First-principles data

crystal & system & functional & remark & result \\
\hline
bond cleavage in Mo(NH)Br$_3$* yielding MoNBr$_3$* and H* on the Mo/N-terminated (001) facet of β-phase Mo$_2$N & - & r2SCAN+rVV10//rev-vdW-DF2 & the same calculation in rev-vdW-DF2 missed its lab check; the program warned about an electronic state & intrinsic activation energy of the surface step, from the adsorbed reactant 1.02 eV \\
reaction TiCpCl* → Ti(Cp)* + Cl* on Si-terminated TiSi(210) (axes b < c < a) & - & optB88-vdW//rev-vdW-DF2 & the same calculation in rev-vdW-DF2 missed its lab check; the top lies below the separated reactants or products & intrinsic activation energy of the surface step, from the adsorbed reactant 0.93 eV \\
N$_2$* → 2 N* on the Si-terminated (10-12) surface of TaSi$_2$ & - & RPBE//rev-vdW-DF2 & - & intrinsic activation energy of the surface step, from the adsorbed reactant 1.34 eV; TS energy vs. gas-phase reactant 1.35 eV \\
the reaction MoH(Cp)* → Mo(Cp)* + H* on Mo(110) & - & rev-vdW-DF2 & this method missed its lab check & intrinsic activation energy of the surface step, from the adsorbed reactant 0.33 eV \\
the reaction CH2* → CH* + H* on Si-terminated NbSi2(10-12) & - & optB88-vdW//rev-vdW-DF2 & the same calculation in rev-vdW-DF2 missed its lab check & intrinsic activation energy of the surface step, from the adsorbed reactant 0.58 eV \\
AlClI$_2$_ads → AlClI_ads + I_ads on aluminum-terminated Al$_3$Ti(110) & - & RPBE//rev-vdW-DF2 & - & intrinsic activation energy of the surface step, from the adsorbed reactant 0.05 eV; TS energy vs. gas-phase reactant -1.27 eV \\
the reaction Ru(tmm)(CO)* → Ru(tmm)* + CO* on Ru(0001) & tmm: trimethylenemethane & rev-vdW-DF2 & this method missed its lab check & intrinsic activation energy of the surface step, from the adsorbed reactant 0.48 eV \\
CHCC(ads) → CH(ads) + C2(ads) on δ-Ni$_2$Si(100) with Ni termination, axes b < a < c & - & r2SCAN+rVV10//rev-vdW-DF2 & the same calculation in rev-vdW-DF2 missed its lab check & intrinsic activation energy of the surface step, from the adsorbed reactant 1.48 eV \\
loss of one H atom from adsorbed CH$_3$CH(CH$_3$)NH$_2$ to the Ni/Si-terminated NiSi(111) surface, leaving CH$_3$CH(CH$_3$)NH* and H* & - & rev-vdW-DF2 & this method missed its lab check & intrinsic activation energy of the surface step, from the adsorbed reactant 0.77 eV; TS energy vs. gas-phase reactant -0.80 eV \\
the reaction SiN(C(CH3)(NCH3))(CH3)* → Me-amd* + Si* on Ir(111) & Me-amd: N,N'-dimethylacetamidinate & RPBE//rev-vdW-DF2 & - & intrinsic activation energy of the surface step, from the adsorbed reactant 0.51 eV \\
reaction Ti(CH3NCH2)(N(CH3)2)3* → Ti(N(CH3)2)3* + CH3NCH2* on Al-terminated γ-TiAl(110) & - & r2SCAN+rVV10//rev-vdW-DF2 & the same calculation in rev-vdW-DF2 missed its lab check; the energy of spin polarization is rev-vdW-DF2's; a lower path, on which other bonds change too, may exist; the slab's lower magnetic state isn't used & intrinsic activation energy of the surface step, from the adsorbed reactant 0.74 eV \\
loss of one H atom from adsorbed NH$_3$ to the Al/Sc-terminated Al$_3$Sc(111) surface, leaving NH$_2$* and H* & - & r2SCAN+rVV10//rev-vdW-DF2 & the same calculation in rev-vdW-DF2 missed its lab check & intrinsic activation energy of the surface step, from the adsorbed reactant 1.26 eV; TS energy vs. gas-phase reactant 0.14 eV \\
reaction Co(tmeda)Cl* → Co(tmeda)* + Cl* on Co/Si-terminated CoSi(100) & tmeda: tetramethylethylenediamine & optB88-vdW//rev-vdW-DF2 & the same calculation in rev-vdW-DF2 missed its lab check; the top lies below the separated reactants or products & intrinsic activation energy of the surface step, from the adsorbed reactant 0.37 eV \\
CCHCHCC* → CHCHCC* + C* on Al/Ir-terminated IrAl(110) & - & optB88-vdW//rev-vdW-DF2 & the same calculation in rev-vdW-DF2 missed its lab check; the barrier may be too low, as DFT didn't follow the whole path & intrinsic activation energy of the surface step, from the adsorbed reactant 1.85 eV \\
SiClF$_3$* → SiF$_3$* + Cl* on the Si-terminated (10-11) surface of hexagonal MoSi$_2$ & - & RPBE//rev-vdW-DF2 & the reactant is unbound in this method, so this means little & intrinsic activation energy of the surface step, from the adsorbed reactant 0.97 eV \\
the reaction SiClCH2CHCH2* → SiCH2CHCH2* + Cl* on Si-terminated IrSi(011) (axes b < a < c) & - & RPBE//rev-vdW-DF2 & the saddle has no imaginary mode on a rigid slab & intrinsic activation energy of the surface step, from the adsorbed reactant 0.35 eV \\